Calculated properties

r2SCAN+rVV10 predicts that the etch step Cl(g) → Cl (on its neighbour Si), with none of the surface's bonds parted (the first reaction of Cl• near the Si-Si back bond of (*GeCl)(*Si)2SiCl) on 2×1-reconstructed Si<sub>0.5</sub>Ge<sub>0.5</sub>(100) surface, one Cl per dimer atom (near the site: one Si atom starts bonded to Si at 2.35, Ge at 2.38, Ge at 2.40, Ge at 2.40 Å, 1.22 nm² cell) (remark: its electronic state is in doubt; one random arrangement of the alloy; without the halogen atom's spin-orbit coupling) has a zero-point correction to the reaction energy (from the separated reactants to the product) of 0.02 eV. PBEsol gives the band of the bend of OH bonded to Si (mixed with the motion of the slab's own bonds; the 3rd highest in wavenumber of 3 such; one mode per cell) at the reacting site before the step O-H* + SiMe3(NMe2) → O-SiMe2(NMe2)* + CH4 on OH-terminated amorphous SiO<sub>2</sub> (4.1 OH nm⁻²) (supercell cross-section 1.5 nm²) (remark: such values missed their lab check in r2SCAN+rVV10; one small patch, and a learned potential made the glass; less sure, as it couples to atoms that were held) a harmonic wavenumber of 814 cm-1. HSE06 gives a pair made of an Al-for-Si substitution and a F-for-O substitution in sinoite (Si<sub>2</sub>N<sub>2</sub>O) (most stable geometry for each charge state) (remark: the pair may not be bound; not checked against measurements) a transition level above valence band (0/-2) of 4.86 eV, a pressure coefficient of the transition level's height above the valence band (0/-2) of 2 meV/GPa and a pressure coefficient of the transition level's depth below the conduction band (0/-2) of 56 meV/GPa. LAK on r2SCAN geometries gives an O atom (bonded to 3 In and 1 Zn; 3.23 Å from the defect) at an O vacancy holding two H (charge +2; as one H on metal and a hydroxyl; the missing O was bonded to 4 In; nearest metals In at 2.1 Å, In at 2.3 Å, In at 2.3 Å, In at 2.7 Å and Zn at 3.7 Å) in a-In-Zn-O (cation ratio In:Zn = 2:1) (remark: such values missed their lab check; a learned potential made the glass) a quadrupole coupling C_Q of ¹⁷O of 2.70 MHz.